First-principles data

| crystal | space group | theory | remark | result |
|---|---|---|---|---|
| KPb₂BiCl₈ | P2/m | r2SCAN shifted to the HSE06 gap+SOC | - | refractive index at long wavelengths 2.01; electronic permittivity 4.04; refractive index at 589 nm 2.12; birefringence at long wavelengths 0.060; birefringence at 589 nm 0.080; Abbe number 10 |
| LiNiCoF6 | P42nm | hybrid DFT (HSE06) | - | calculated band gap 3.04 eV |
| YIrInGa₄ | P4/mmm | DFT (r2SCAN) | metallic, and in good metals electrons carry most of the heat | electronic thermal conductivity by Wiedemann Franz at 300 K 42 W/(m K); bulk over shear modulus 1.99; longitudinal sound speed 4.43 km/s; transverse sound speed 2.43 km/s; mean sound speed 2.71 km/s; Debye temperature 302 K; minimum lattice thermal conductivity 0.73 W/(m K) |
| MnCoSb | Fm-3m | DFT (r2SCAN) | - | electrons per atom (filled shells, Mn 3d) 5.6; band centre from the Fermi level (filled shells, Mn 3d) -3.06 eV; electrons per atom (filled shells, Co 3d) 8.1; band centre from the Fermi level (filled shells, Co 3d) -2.03 eV; electrons per atom (filled shells, Sb 5s) 1.7; band centre from the Fermi level (filled shells, Sb 5s) -10.36 eV |